DFT results

Crystal; System; Theory; Remark; Initial-state Zn 1s binding-energy shift (relative to its element's mean in the defect-free film) [eV]; Initial-state Zn 1s binding-energy shift (relative to the same atom without the defect) [eV]
amorphous InGaZnO₄; "Zn atom (bonded to 4 O; 3.11 Å from the defect) at an O vacancy holding one H (charge +1; as H on metal; the missing O was bonded to 1 In, 1 Ga and 2 Zn; nearest metals Zn at 2.1 Å, Ga at 2.1 Å, In at 2.1 Å, Zn at 2.3 Å and Zn at 3.3 Å)"; r²SCAN; "not checked against measurements; a learned potential made the glass; without the cell's charged background, about 0.2 eV higher per unit of positive charge; with the core hole its sign may differ"; 0.42; -0.07